With r2SCAN meta-GGA, we obtain for the complex formed by substitutional B on the C site and a C-site vacancy in 4H-SiC (4H polytype, -1 charge state, C site with 4 Si neighbors at 1.89 Å) (remark: such values missed their lab check) a C 1s binding energy shift relative to defect-free bulk in the initial-state approximation (single atom 2.7 Å from the defect centre) of -0.51 eV, a carbon 1s initial-state chemical shift in binding energy, referenced to the perfect lattice and averaged over the 2 atoms in the lower-valued of 2 distinct sets lying 2.8 Å from the centre of the defect of -0.59 eV, an initial-state C 1s core-level binding energy shift relative to the pristine crystal for an atom 2.8 Å from the defect center (higher value of 2 inequivalent site types at that distance) of -0.54 eV, an initial-state C 1s core-level binding-energy shift relative to the perfect crystal, averaged over 2 atoms 3.3 Å from the defect center of 0.12 eV, a C 1s binding energy shift relative to defect-free bulk in the initial-state approximation (single atom 3.5 Å from the defect centre) of -0.47 eV and a C 1s binding energy shift relative to defect-free bulk in the initial-state approximation (single atom 4.4 Å from the defect centre) of 0.08 eV.